Calculated properties

4H-SiC, beryllium diffusing interstitially, doubly positive; r2SCAN; migration barrier in the (0 0 1) plane: 1.93 eV; 3D migration energy Em (upper bound): 2.57 eV
monoclinic HfO2, aluminum diffusing interstitially, triply positive; RPA+ on r2SCAN's orbitals (remark: this method missed its lab check); migration barrier in the (1 0 0) plane: 2.57 eV